DFT results

| formula | case | theory | remark | result |
|---|---|---|---|---|
| bare silicon (001) wafer surface, 2×1 reconstructed | reaction GeCl2(g) → GeCl2* (addition to dangling bonds; the Ge atom bridges the two sites) at neighbouring atoms of two dimers in one row (bare Si and bare Si), 2.36 nm² surface cell | r²SCAN+rVV10 | a state with two lone dangling bonds may have a lower, spin-polarized form | zero-point correction to the reaction energy (from the separated reactants to the product) 0.05 eV |
| Si0.5Ge0.5(100)-(2×1), with one F on each dimer atom | etch step (*Ge)2(*SiF)GeF + H(g) → (*Ge)(*SiF)GeHF + *Ge• (H• breaking the Ge-Ge back bond), 1.22 nm² cell | r²SCAN+rVV10 | its electronic state is in doubt; one random arrangement of the alloy | zero-point correction to the reaction energy (from the separated reactants to the product) 0.19 eV |
| SiO2(101) surface (α-cristobalite) bearing 4.9 OH/nm² as single silanols | reaction O-Zr(NMe2)3* → O-Zr(NMe2)(NMeCH2)* + HNMe2 (hydrogen transfer between ligands; following O-H* + Zr(NMe2)4 → O-Zr(NMe2)3* + HNMe2; the grafted Zr is bonded to one O and one OH of the surface), 1.63 nm² surface cell | r²SCAN+rVV10 | other bonds change too | zero-point correction to the reaction energy (to the separated products) 0.02 eV |
| Ta(110) with a terrace Cl coverage of 4.9 nm⁻² | etch step *TaCl4 + *Cl → TaCl5(g) (the Ta is an adatom, and takes Cl from the terrace), 1.23 nm² surface cell | r²SCAN+rVV10 | - | zero-point correction to the reaction energy (to the separated products) -0.01 eV |
| otherwise H-covered 4H-SiC(0001) | reaction SiHCl(g) → SiHCl* (addition to dangling bonds; the Si atom bridges the two sites) at two neighbouring top atoms (bare Si and bare Si), 0.98 nm² cell | r²SCAN+rVV10 | its electronic state is in doubt | zero-point correction to the reaction energy (from the separated reactants to the product) 0.12 eV |
| a-Si2N2O | reaction Si-O + HF → Si-F + H-O of one molecule with one Si-O bond, at a typical Si–O–Si linkage of 122°, breaking bond 1.61 Å, target Si bonded to 3 O and 1 N, leaving O to 2 Si | r²SCAN+rVV10 | a learned potential made the glass; the attacked bond doesn't fully break | zero-point correction to the reaction energy (from the free gas and the empty glass) 0.09 eV |
| pristine wurtzite ZnO(10-10) | ligand transfer O* + CCl4 → O-CCl3* + Cl*, which hands Cl to a top Zn atom (originally bonded to 3 O), 1.34 nm² surface cell | r²SCAN+rVV10 | other bonds change too | zero-point correction to the reaction energy (from the separated reactants to the product) 0.04 eV |
| bare NiO(100) surface | etch step ClF3(g) → ClF2 (on 2 Ni) + F (on 1 Ni) (ClF3 breaking its Cl-F bond), 1.38 nm² surface cell | r²SCAN+rVV10 | no Hubbard U | zero-point correction to the reaction energy (from the separated reactants to the product) 0.00 eV |
| fluorinated (111) surface of cubic bixbyite In2O3, 3.4 F atoms/nm² | ligand transfer F* + Si(CH3)3(NMe2) → NMe2* + SiF(CH3)3, which hands NMe2 to a top In atom (originally bonded to 3 O and 3 F), 1.78 nm² surface cell | r²SCAN+rVV10 | the product has a lower form | zero-point correction to the reaction energy (from the separated reactants to the separated products) 0.00 eV |
| amorphous Si3N4 surface terminated with 4.3 NH2 and 4.3 NH per nm² | etch step (*N)3SiF + HF(g) + NH3(g) → (*N)2SiF2 + *NH + NH3(g) (HF breaking the Si-N back bond, with NH3 as the proton's relay), site: Si, initial bonds: F 1.60 Å, N 1.73 Å, N 1.76 Å, N 1.78 Å, bond broken: 1.73 Å, cell area: 1.16 nm² | r²SCAN+rVV10 | its edge-sharing tetrahedra may be unusually reactive; one patch of a glass that a learned potential made; one site of one small amorphous model; other bonds change too; the surface is metastable, as it has a lower form | zero-point correction to the reaction energy (from the separated reactants to the separated products) 0.13 eV |
| adsorbate-free rutile SnO2(110) | etch step HBr(g) → Br (on 1 Sn) + H (on 1 O) (HBr splitting its H-Br bond, starting over Sn and O), 1.29 nm² surface cell | r²SCAN+rVV10 | sensitive to the slab's thickness | zero-point correction to the reaction energy (from the separated reactants to the product) 0.16 eV |
| monolayer MoS2 | etch step F2(g) → 2 F (together on 1 S) (F2 breaking its F-F bond), 1.40 nm² cell | r²SCAN+rVV10 | - | zero-point correction to the reaction energy (from the separated reactants to the product) 0.05 eV |